DFT results

Compound	Symmetry	Functional	Mean atomic volume [Å³/atom]
Pd12In3Pb	Im-3m	DFT-LDA	15
NiAuSn8	C222	DFT (PBE)	25